DFT results

formula, space group, theory, theoretical bandgap [eV]
CaLu2O4, R3m, HSE06, 5.4